Simulation summary

[r2SCAN molecular dynamics] (110) face of In0.5Ga0.5As with no adsorbed species, recoil ejection of In from the surface, kick 25° from the outward normal at a random open azimuth to the In atom with 3 In-As bonds to the surface, 0.71 Å below the highest atom, 1.46 nm² cell at 0 K, single trajectory after a 6.46 eV recoil: greatest force pulling the In back = 2.15 eV/Å, rise of the In at the greatest force = 1.04 Å, angle of its flight from the normal (as the In comes clear) = 44 degrees, kinetic energy of its lateral motion (as the In comes clear) = 0.74 eV, kinetic energy of the slab (as the In comes clear) = 0.69 eV, largest displacement in the slab (as the In comes clear) = 1.05 Å